Task: estimate the PBE0-D3(BJ)//ωB97X-D3(BJ) result for the gas-phase protolysis Ru(C2H5)Cp(CO)2 + HI → Ru(C2H5)I(CO)2 + CpH (remark: the same calculation in ωB97M-V missed its lab check on activation energies).
Answer: singlet TS enthalpy relative to isolated reactants (T = 298 K) 99.0 kJ/mol

Task: estimate the RPBE//PBE0-D3(BJ) result for the gas-phase reaction Al(CH3CH2CH2CH2)(CH3)2 → Al(C2H5)(CH3)2 + C2H4 (remark: the same calculation in ωB97M-V missed its lab check on main-group barriers).
Answer: Eyring activation enthalpy at 298 K (single step) 140.2 kJ/mol